With HSE06 ΔSCF on r2SCAN+rVV10 geometries, we obtain for a surface Hf atom (bonded to 6 O, and to Br of the adsorbate; 1.9 Å below the adsorbate-free surface's top heavy atom) beside the adsorbed product of the step O-HfBr3* + H2O → O-HfBr2(OH)* + HBr (earlier: HfBr4 binds at O-H and loses Br as HBr) on OH-terminated m-HfO2(-111) (terminal OH: 2.3 nm⁻², bridging OH: 2.3 nm⁻²) (coverage 0.76 per nm²) (remark: its lab check passed, but had no case like this; the product may have lower forms; less sure for a transition metal in a compound) a Hf 4f7/2 binding energy shift relative to the substrate peak of 0.16 eV.